Calculated properties

At the r²SCAN level, CaPd7As2 (I4/mmm) shows a mean atomic volume of 16.9 Å³ per atom.